Simulation summary

GaMe3 adsorbed on fluorinated wurtzite ZnO(10-10), with 11.9 F per nm² (coverage 0.75 per nm², intact) was studied in rev-vdW-DF2//r2SCAN+rVV10 (remark: not checked against measurements; partly dissociated, with a bond stretched by over 18%; the surface is metastable, as it has a lower form; at best metastable, as a reacted form is lower in r2SCAN+rVV10; a bond of the surface opens), where its adsorption energy (negative if bound) equals -0.94 eV.

Within ωB97M-V//ωB97X-D3(BJ), the gas-phase ion-pair formation e⁻ + S(OH)(OiPr) → S(OH)⁻ + OiPr⁺ (rearranged) + e⁻ (remark: not checked against measurements) is found to have a thermochemical threshold energy at 0 K of 6.81 eV.